Calculated properties

crystal & system & method & remark & result \\
\hline
reaction (CH3)2NNH2* → N(CH3)2* + NH2* on Ru(0001) precovered with 2.9 tmm per nm² & 1.02 nm² cell, tmm: trimethylenemethane & harmonic transition-state theory on r2SCAN+rVV10//rev-vdW-DF2 & the same calculation in rev-vdW-DF2 missed its lab check on clean surfaces' barriers; may be too fast, as any rise to the separated fragments isn't counted & log10 of the forward rate constant in s⁻¹ (200 °C) 6.9; log10 of the forward rate constant in s⁻¹ (300 °C) 7.9; log10 of the forward rate constant in s⁻¹ (400 °C) 8.6 \\
the reaction WF6* + H* → WF5* + HF* on Si-terminated tetragonal WSi2(112) precovered with 7.2 H per nm² & 1.24 nm² cell & harmonic transition-state theory on r2SCAN+rVV10//rev-vdW-DF2 & the same calculation in rev-vdW-DF2 missed its lab check on clean surfaces' barriers; the layer rearranges into a higher form than its reference, and a lower one may exist; only an estimate, as no saddle converged; may be too fast, as any rise to the separated fragments isn't counted & log10 of the forward rate constant in s⁻¹ (200 °C, per site at unit coverages) -15.2; log10 of the forward rate constant in s⁻¹ (300 °C, per site at unit coverages) -9.9; log10 of the forward rate constant in s⁻¹ (400 °C, per site at unit coverages) -6.1 \\
reaction Mo((CH$_{3}$)$_{3}$CN)2Cl$_{2}$* → Mo((CH$_{3}$)$_{3}$CN)2Cl* + Cl* on Mo(110) precovered with 11.4 Si per nm² & A = 1.75 nm² & harmonic transition-state theory on optB88-vdW//rev-vdW-DF2 & the same calculation in rev-vdW-DF2 missed its lab check on clean surfaces' barriers; the surface itself rearranges; an adsorbed state may be short-lived; may be too fast, as any rise to the separated fragments isn't counted & log10 of the forward rate constant in s⁻¹ (200 °C) 10.1; log10 of the forward rate constant in s⁻¹ (300 °C) 10.6; log10 of the forward rate constant in s⁻¹ (400 °C) 11.0 \\
reaction Rh(EtCp)(chd)* → Rh(cyclo[CH2CHCHCHCHCH])(EtCp)* + H* on Rh(100) & chd: 1,3-cyclohexadiene & harmonic transition-state theory on RPBE//rev-vdW-DF2 & a lower path, on which other bonds change too, may exist; the reactant is unbound in this method, so this means little & log10 of the forward rate constant in s⁻¹ (200 °C) 4.7; log10 of the forward rate constant in s⁻¹ (300 °C) 6.0; log10 of the forward rate constant in s⁻¹ (400 °C) 7.0 \\
the reaction Mo(N(CH3)2)3* → Mo(N(CH3)2)2* + N(CH3)2* on Si-terminated Mo5Si3(110) & - & harmonic transition-state theory on optB88-vdW//rev-vdW-DF2 & the same calculation in rev-vdW-DF2 missed its lab check on barriers & log10 of the forward rate constant in s⁻¹ (200 °C) 12.0; log10 of the forward rate constant in s⁻¹ (300 °C) 12.1; log10 of the forward rate constant in s⁻¹ (400 °C) 12.1; log10 of the backward rate constant in s⁻¹ (300 °C, per site at unit coverages) 0.8 \\
H transfer from adsorbed CH$_{3}$CH to the Si/Ti-terminated C54-TiSi$_{2}$(131) surface (unit cell with a < b < c) to give CH$_{2}$CH* and H* & - & harmonic transition-state theory on r2SCAN+rVV10//rev-vdW-DF2 & the same calculation in rev-vdW-DF2 missed its lab check on barriers & log10 of the forward rate constant in s⁻¹ (200 °C) 6.4; log10 of the forward rate constant in s⁻¹ (300 °C) 7.5; log10 of the forward rate constant in s⁻¹ (400 °C) 8.3; log10 of the backward rate constant in s⁻¹ (300 °C, per site at unit coverages) 8.9 \\
reaction Al(acac)(CH3)* → Al(acac)* + CH3* on Al-terminated Ni2Al3(10-11) & acac: acetylacetonate & harmonic transition-state theory on RPBE//rev-vdW-DF2 & only an estimate, as no saddle converged & log10 of the forward rate constant in s⁻¹ (200 °C) 0.2; log10 of the forward rate constant in s⁻¹ (300 °C) 2.4; log10 of the forward rate constant in s⁻¹ (400 °C) 3.9; log10 of the backward rate constant in s⁻¹ (300 °C, per site at unit coverages) 6.1 \\
Br migration from adsorbed ZrBr$_{4}$ to adsorbed Al(N(CH$_{3}$)$_{2}$)3 to give Al(N(CH$_{3}$)$_{2}$)3Br* + ZrBr$_{3}$* on Al-terminated D023-ZrAl$_{3}$(110) & - & harmonic transition-state theory on RPBE//rev-vdW-DF2 & - & log10 of the forward rate constant in s⁻¹ (200 °C, per site at unit coverages) 0.5; log10 of the forward rate constant in s⁻¹ (300 °C, per site at unit coverages) 2.7; log10 of the forward rate constant in s⁻¹ (400 °C, per site at unit coverages) 4.3; log10 of the backward rate constant in s⁻¹ (300 °C, per site at unit coverages) 11.7 \\
reaction HCl* → Cl* + H* on Si-terminated PtSi(011) (axes b < a < c) precovered with 10.1 Si per nm² & A = 1.58 nm² & harmonic transition-state theory on RPBE//rev-vdW-DF2 & - & log10 of the forward rate constant in s⁻¹ (200 °C) 11.1; log10 of the forward rate constant in s⁻¹ (300 °C) 11.3; log10 of the forward rate constant in s⁻¹ (400 °C) 11.4; log10 of the backward rate constant in s⁻¹ (300 °C, per site at unit coverages) -2.2; log10 of the reaction probability per collision from the gas (300 °C) -3.3 \\
Al(N(CH$_{3}$)$_{2}$)2* → Al(N(CH$_{3}$)$_{2}$)* + N(CH$_{3}$)$_{2}$* on Al-terminated NiAl(100) & - & harmonic transition-state theory on optB88-vdW//rev-vdW-DF2 & the same calculation in rev-vdW-DF2 missed its lab check on barriers & log10 of the forward rate constant in s⁻¹ (200 °C) 5.0; log10 of the forward rate constant in s⁻¹ (300 °C) 6.5; log10 of the forward rate constant in s⁻¹ (400 °C) 7.5; log10 of the backward rate constant in s⁻¹ (300 °C, per site at unit coverages) 4.8 \\
the reaction Ir(acac)3* → Ir(acac)2* + acac* on Ir(111) precovered with 15.5 Zn per nm² & 1.61 nm² cell, acac: acetylacetonate & harmonic transition-state theory on optB88-vdW//rev-vdW-DF2 & the same calculation in rev-vdW-DF2 missed its lab check on clean surfaces' barriers; may be too fast, as any rise to the separated fragments isn't counted & log10 of the forward rate constant in s⁻¹ (200 °C) -7.7; log10 of the forward rate constant in s⁻¹ (300 °C) -4.3; log10 of the forward rate constant in s⁻¹ (400 °C) -1.9; log10 of the reaction probability per collision from the gas (300 °C) -16.9 \\
H-elimination step cyclo[CH(O)CH$_{2}$CH$_{2}$CHCHCH$_{2}$CH$_{2}$CH]* → cyclo[C(O)CH$_{2}$CH$_{2}$CHCHCH$_{2}$CH$_{2}$CH]* + H* on an Pt(111) slab & - & harmonic transition-state theory on optB88-vdW//rev-vdW-DF2 & the same calculation in rev-vdW-DF2 missed its lab check on barriers; the barrier may be far too high, as the top wasn't joined to the reactant; no saddle, as the path falls straight to the products & log10 of the forward rate constant in s⁻¹ (200 °C) 11.1; log10 of the forward rate constant in s⁻¹ (300 °C) 11.5; log10 of the forward rate constant in s⁻¹ (400 °C) 11.9; log10 of the backward rate constant in s⁻¹ (300 °C, per site at unit coverages) 2.8 \\
reaction SiH$_{3}$CH$_{3}$* → CH$_{3}$* + SiH$_{3}$* on the Ni/Si termination of NiSi(111) precovered by iPr-amd at 1.3 per nm² & 1.54 nm² cell, iPr-amd: N,N'-diisopropylacetamidinate & harmonic transition-state theory on optB88-vdW//rev-vdW-DF2 & the same calculation in rev-vdW-DF2 missed its lab check on clean surfaces' barriers; an adsorbed state may be short-lived; only an estimate, as no saddle converged & log10 of the forward rate constant in s⁻¹ (200 °C) -4.2; log10 of the forward rate constant in s⁻¹ (300 °C) -1.6; log10 of the forward rate constant in s⁻¹ (400 °C) 0.2 \\
reaction H2* + Cl* → HCl* + H* on Si-terminated tetragonal MoSi2(112) precovered with 8.1 Cl per nm² & A = 1.24 nm² & harmonic transition-state theory on rev-vdW-DF2 & this method missed its lab check on clean surfaces' barriers; the surface itself rearranges; the layer rearranges into a lower form than its reference; the layer has a lower arrangement that the search missed; may include a further rebuilding of the surface & log10 of the forward rate constant in s⁻¹ (200 °C, per site at unit coverages) -3.2; log10 of the forward rate constant in s⁻¹ (300 °C, per site at unit coverages) -1.0; log10 of the forward rate constant in s⁻¹ (400 °C, per site at unit coverages) 0.6; log10 of the backward rate constant in s⁻¹ (300 °C, per site at unit coverages) -0.3 \\
surface reaction cyclo[C(CH$_{3}$)(SiH)CHCHCHCH]* → (MeCp)* + SiH* over Si-terminated ZrSi$_{2}$(021), axis setting c < a < b & - & harmonic transition-state theory on optB88-vdW//rev-vdW-DF2 & the same calculation in rev-vdW-DF2 missed its lab check on barriers & log10 of the forward rate constant in s⁻¹ (200 °C) 11.3; log10 of the forward rate constant in s⁻¹ (300 °C) 11.8; log10 of the forward rate constant in s⁻¹ (400 °C) 12.2; log10 of the backward rate constant in s⁻¹ (300 °C, per site at unit coverages) 4.2 \\
reaction Rh(CH2CHCH2)(CO)2* → Rh(CH2CCH2)(CO)2* + H* on Si-terminated MnP-type RhSi(011) (axes b < a < c) precovered with 12.6 H per nm² & A = 1.58 nm² & harmonic transition-state theory on rev-vdW-DF2 & this method missed its lab check on clean surfaces' barriers; the layer rearranges into a higher form than its reference, and a lower one may exist; the barrier may be too low, as DFT didn't follow the whole path; may be too fast, as any rise to the separated fragments isn't counted & log10 of the forward rate constant in s⁻¹ (200 °C) -5.3; log10 of the forward rate constant in s⁻¹ (300 °C) -2.0; log10 of the forward rate constant in s⁻¹ (400 °C) 0.4; log10 of the reaction probability per collision from the gas (300 °C, if the layer doesn't block it) -8.3 \\
reaction Hf(N(CH3)2)2CpN* → Hf(N(CH3)2)2(Cp)* + N* on Hf/N-terminated HfN(100) & - & harmonic transition-state theory on rev-vdW-DF2 & this method missed its lab check on barriers; only an estimate, as no saddle converged & log10 of the forward rate constant in s⁻¹ (200 °C) -11.1; log10 of the forward rate constant in s⁻¹ (300 °C) -6.9; log10 of the forward rate constant in s⁻¹ (400 °C) -4.0 \\
the reaction Si(CH3)3(OCH(CH2N(CH3)2)(CH3))* → dmap* + Si(CH3)3* on Ni(111) & dmap: 1-dimethylamino-2-propoxide & harmonic transition-state theory on r2SCAN+rVV10//rev-vdW-DF2 & the same calculation in rev-vdW-DF2 missed its lab check on barriers & log10 of the forward rate constant in s⁻¹ (200 °C) -0.8; log10 of the forward rate constant in s⁻¹ (300 °C) 1.3; log10 of the forward rate constant in s⁻¹ (400 °C) 2.8; log10 of the backward rate constant in s⁻¹ (300 °C, per site at unit coverages) -2.4; log10 of the reaction probability per collision from the gas (300 °C) -2.9 \\
reaction Co(iPr-dad)* → Co* + iPr-dad* on Co/Si-terminated CoSi2(110) & iPr-dad: 1,4-diisopropyl-1,4-diazabutadiene & harmonic transition-state theory on r2SCAN+rVV10//rev-vdW-DF2 & the same calculation in rev-vdW-DF2 missed its lab check on barriers; no saddle was found on the path & log10 of the forward rate constant in s⁻¹ (200 °C) 6.9; log10 of the forward rate constant in s⁻¹ (300 °C) 8.2; log10 of the forward rate constant in s⁻¹ (400 °C) 9.0; log10 of the backward rate constant in s⁻¹ (300 °C, per site at unit coverages) 5.0 \\
breakdown of CH$_{3}$N(C)CHCO already adsorbed on cobalt (0001) into CH$_{3}$N(C)CH* and CO* & - & harmonic transition-state theory on r2SCAN+rVV10//rev-vdW-DF2 & the same calculation in rev-vdW-DF2 missed its lab check on barriers & log10 of the forward rate constant in s⁻¹ (200 °C) 4.0; log10 of the forward rate constant in s⁻¹ (300 °C) 5.6; log10 of the forward rate constant in s⁻¹ (400 °C) 6.8; log10 of the backward rate constant in s⁻¹ (300 °C, per site at unit coverages) 6.6 \\
the reaction CH3* → CH2* + H* on Si-terminated NiSi2(111) precovered with 3.5 CH3 per nm² & 1.15 nm² cell & harmonic transition-state theory on optB88-vdW//rev-vdW-DF2 & the same calculation in rev-vdW-DF2 missed its lab check on clean surfaces' barriers & log10 of the forward rate constant in s⁻¹ (200 °C) -4.8; log10 of the forward rate constant in s⁻¹ (300 °C) -1.8; log10 of the forward rate constant in s⁻¹ (400 °C) 0.3; log10 of the backward rate constant in s⁻¹ (300 °C, per site at unit coverages) 5.6 \\